{"formula": "SrSeO4", "sg": "I41/a, tetragonal", "case": "ε_biax = -2.25% in the (001) plane, all other strains zero", "xc": "DFT (PBEsol)", "strain energy [meV per atom]": 8.900, "mean biaxial stress (tension positive) [GPa]": -4.891}
{"formula": "BaSr2Si6", "sg": "R-3, rhombohedral", "xc": "DFT (PBEsol)", "density of electronic states g(E) within roughly 0.4 eV on either side of the Fermi level [states/eV per atom]": 0.282, "G_VRH [GPa]": 38.85, "E_Hill [GPa]": 95.43, "highest Γ-point phonon frequency of the simulation cell [1/cm]": 418.0, "alloy formation enthalpy from the P-3m1 parent compounds BaSi2 and SrSi2 [meV per atom]": 4.643, "polycrystalline Poisson's ratio ν (Hill average)": 0.228}
{"formula": "HInO2", "sg": "R3m, rhombohedral", "xc": "GLLB-SC", "calculated VBM–CBM gap [eV]": 4.50, "observed": "HInO2 (phase not stated): band gap 3.7 eV"}
{"formula": "Ca2NH", "sg": "R-3m", "xc": "vdW-DF3-opt1", "enthalpy of formation [eV/atom]": -1.01}
{"formula": "HCdOF", "sg": "Pnma, orthorhombic", "xc": "HSE06 hybrid DFT", "D_calc [g/cc]": 5.016, "mean NN distance [Å]": 1.511, "cell length a [Å]": 11.22, "b [Å]": 3.508, "unit cell dimension c [Å]": 4.993, "⟨d⟩ from the Cd site to its 6 NNs [Å]": 2.291}
{"formula": "RbKAg2Te2", "sg": "P-3m1", "xc": "MACE-MPA-0 (machine-learned potential)", "cell volume per atom [Å^3/atom]": 34.8}
{"formula": "Sr2ZnSe2F2", "sg": "P-4m2, tetragonal", "xc": "WC", "remark": "without LO-TO splitting", "highest optical phonon frequency at Γ [1/cm]": 307}
{"formula": "Na2Hf2O5", "sg": "C2/m, monoclinic", "xc": "MACE-MPA-0 (machine-learned potential)", "lowest Γ-point phonon frequency excluding acoustic modes (imaginary reported as negative) [1/cm]": 17.74}